## In₂PbMo₂O₈ (#166)
PBEsol results
calculated band gap: 2.07 eV

## Cr5Fe3 (Cmmm)
PBEsol results
bulk modulus K: 254 GPa

## A15 V₃Al, +1.5% biaxial strain in the (001) plane
r2SCAN results
D(E) averaged from about 0.2 eV below to about 0.2 eV above EF: 1.516 states/eV per atom
average in-plane stress (σxx + σyy)/2 (tensile > 0): 0.989 GPa

## SrLu₂HfO₆ (#148)
HSE06 results
atomic volume: 15.0 Å^3/atom